When cesium europium bromide [#62] is calculated with r²SCAN+rVV10, the root-mean-square displacement of Cs along one axis at 298 K is 0.221 Å, the root-mean-square displacement of Eu along one axis at 298 K is 0.142 Å and the root-mean-square displacement of Br along one axis at 298 K is 0.214 Å.

When fcc gold is calculated with r²SCAN, the root-mean-square displacement of Au along one axis at 298 K is 0.107 Å.

We ran r²SCAN on Mg$_3$V$_2$Al$_{18}$ intermetallic [#227] and found that its root-mean-square displacement of Mg along one axis at 298 K is 0.113 Å, its root-mean-square displacement of V along one axis at 298 K is 0.059 Å and its root-mean-square displacement of Al along one axis at 298 K is 0.085 Å.

We ran r²SCAN on Zr2SbP [P63/mmc] and found that its root-mean-square displacement of Zr along one axis at 298 K is 0.067 Å, its root-mean-square displacement of Sb along one axis at 298 K is 0.068 Å and its root-mean-square displacement of P along one axis at 298 K is 0.067 Å.

We ran r²SCAN+rVV10 on Tl2CdSnTe4 [I-42m] and found that its root-mean-square displacement of Tl along one axis at 298 K is 0.203 Å, its root-mean-square displacement of Cd along one axis at 298 K is 0.160 Å, its root-mean-square displacement of Sn along one axis at 298 K is 0.131 Å and its root-mean-square displacement of Te along one axis at 298 K is 0.137 Å.

We ran r²SCAN on lead magnesium tungstate [#62] and found that its root-mean-square displacement of Pb along one axis at 298 K is 0.105 Å, its root-mean-square displacement of Mg along one axis at 298 K is 0.079 Å, its root-mean-square displacement of W along one axis at 298 K is 0.065 Å and its root-mean-square displacement of O along one axis at 298 K is 0.096 Å.

When manganese chromium oxide (Mn$_2$CrO$_4$) [#15] is calculated with r²SCAN+U, the root-mean-square displacement of Mn along one axis at 298 K is 0.071 Å, the root-mean-square displacement of Cr along one axis at 298 K is 0.062 Å and the root-mean-square displacement of O along one axis at 298 K is 0.075 Å.

We ran r²SCAN+U on zinc manganese oxide (Zn$_2$MnO$_4$) [#95] and found that its root-mean-square displacement of Zn along one axis at 298 K is 0.076 Å, its root-mean-square displacement of Mn along one axis at 298 K is 0.057 Å and its root-mean-square displacement of O along one axis at 298 K is 0.071 Å.